Calculated properties

We ran r2SCAN meta-GGA on KCe(NH2)4 in C2/c and found that its mean atomic volume is 11.9 Å³/atom.
We ran r2SCAN meta-GGA on Cu2CdGeSe2S2 in C2 and found that its mean atomic volume is 21.4 Å³/atom.
We ran r2SCAN meta-GGA on Pd9AuSb2 in P4/mmm and found that its mean atomic volume is 16.0 Å³/atom.
When Tl2GaCrF6 in Pmmn is calculated with r²SCAN+U, the mean atomic volume is 17.1 Å³/atom.
We ran r²SCAN+rVV10 on LiYI4 in P2/m and found that its mean atomic volume is 36.9 Å³/atom.
We ran r2SCAN meta-GGA on RhPtGaAl in P4mm and found that its mean atomic volume is 14.0 Å³/atom.
We ran r2SCAN meta-GGA on Sr2CoPdAs4 in Amm2 and found that its mean atomic volume is 21.1 Å³/atom.
We ran r²SCAN+rVV10 on Cs2Dy2NpS6 in C2/m and found that its mean atomic volume is 30.9 Å³/atom.